When TaW3S8 in Pmm2 (at 4 GPa) is calculated with PBE+D3(BJ), the near-Fermi-level density of states (DOS, window half-width ≈ 0.4 eV) is 0.217 states/eV per atom. When VWS2Se2 in P-6m2 is calculated with PBE+D3(BJ), the mean atomic volume is 18.3 A^3/atom. When TaTiC2 in P4/mmm (+2.4% uniaxial strain along [100]) is calculated with SCAN, the near-Fermi-level density of states (DOS, window half-width ≈ 0.2 eV) is 0.282 states/eV per atom and the average electron speed at the Fermi level is 7.369 10⁵ m/s. We ran DFT-PBEsol on AgCuSn2 in Pmma and found that its near-Fermi-level density of states (DOS, window half-width ≈ 0.2 eV) is 0.358 states/eV per atom. When Zn2SnSiO6 in R3 (ε_biax = -1.2% in the (0001) plane) is calculated with DFT-r2SCAN, the total energy per atom referenced to zero strain is 4.273 meV/atom and the average in-plane stress (σxx + σyy)/2 (tensile > 0) is -5.736 GPa. When InGa4AlSb6 in Cm is calculated with PET-OMat-S (machine-learned potential), the mean atomic volume is 31.1 A^3/atom. When Mn2CuAgIn8 in P422 is calculated with MACE-MPA-0 (machine-learned potential), the bulk modulus K is 53 GPa. When Sn4CGe3 in Amm2 is calculated with DFT-PBEsol, the E_form is 0.37 eV atom⁻¹. We ran AM05 on Hg3S2Se in P-3m1 (with the lattice vectors of Pb3S2Se) (remark: doubtful) and found that its total density of states (TDOS) at EF is 0.654 states/eV per atom. When SnCd3Se2Te2 in Pm (with the lattice vectors of SnGe3Se2Te2) is calculated with r²SCAN+rVV10, the near-Fermi-level density of states (DOS, window half-width ≈ 0.2 eV) is 0.174 states/eV per atom. When FePt2Ni in Pmmm (+2.4% uniaxial strain along [001], other dimensions held) is calculated with DFT-PBE, the calculated energy gap is 0.00 eV. We ran DFT-HSE06 on AlBN2 in P3m1 (-3.6% biaxial strain in the (0001) plane, other dimensions held) (remark: doubtful: it includes the strain energy of another functional's geometry) and found that its total energy per atom referenced to zero strain is 20.15 meV/atom. We ran DFT-PBEsol on CaRu2PAs in I4mm and found that its mass density is 6.928 g/cm³, its average distance from each atom to its closest neighbor is 2.498 Å, its unit-cell edge length a is 4.091 Å, its c lattice constant is 9.973 Å and its average distance from the Ru site to its 4 nearest neighbors is 2.363 Å. When Hf3TiN4 in I4/mmm (ε_biax = +2.4% in the (001) plane) is calculated with DFT-PBE, the unit-cell edge length a is 4.590 Å, the c lattice constant is 8.866 Å, the mass density is 11.37 g/cm³, the average distance from each atom to its closest neighbor is 2.215 Å, the shortest N–neighbor distance in the first coordination shell is 2.210 Å and the d_max from N to its first coordination shell is 2.295 Å. We ran DFT-HSE06 on TaNb2AsO10 in Pm and found that its calculated Eg^dir is 2.243 eV. We ran DFT-PBEsol on Cd5S2SeTe2 in R3m (ε_biax = +2% in the (0001) plane) and found that its mean atomic volume is 29.7 A^3/atom.